With r2SCAN ΔSCF on r2SCAN+rVV10 geometries, we obtain for a surface Hf atom (bonded to 6 O, and to F of the adsorbate; 1.0 Å below the adsorbate-free surface's top heavy atom; Hf-O 2.06 to 2.27 Å, Hf-adsorbate F 1.99 Å; one of 2 alike) beside reacted NF3 (split into NO (with O from the slab, on O) and 3 × F (on Hf)) on hydroxyl-covered monoclinic HfO2(001) with a bridging OH density of 7.6 × 10¹⁴ cm⁻² (coverage 0.95 per nm²) (remark: its lab check passed, but had no case like this; its calibration, in a metal, may not carry over; other products may be lower; less sure for a transition metal in a compound) a Hf 4f7/2 core-level binding energy (CLBE, from the surface's pre-adsorption vacuum level, aligned to one measured peak) of 21.88 eV.